DFT-HSE06 run on TiTa2Nb2 [C2/m], (110) surface, 4.3 Å film finished: mean density of states in a window of roughly ±0.2 eV centred on EF = 0.919 states/eV per atom